{"formula": "Li2PtSb", "sg": "F-43m", "case": "on the lattice of Li2PtGa", "xc": "PBE", "DOS near E_F (about ±0.2 eV) [states/eV per atom]": 0.252, "average v_F [10⁵ m/s]": 9.292}
{"formula": "CsCl-type AlRh", "xc": "LDA", "DOS near E_F (about ±0.2 eV) [states/eV per atom]": 0.287, "average v_F [10⁵ m/s]": 5.551}